## pristine amorphous Al2O3 surface, ligand transfer O* + CF4 → O-CF3* + F*, which hands F to a top Al atom (originally bonded to 3 O), 1.11 nm² surface cell
r2SCAN+rVV10 results
remark: one patch of a glass that a learned potential made
Bader charge of the reacting O atom at the transition state: -1.50 e
Bader charge of the reacting Al atom at the transition state: 2.58 e
Bader charge of the reacting C atom at the transition state: 2.45 e
Bader charge of the reacting F atom at the transition state: -0.74 e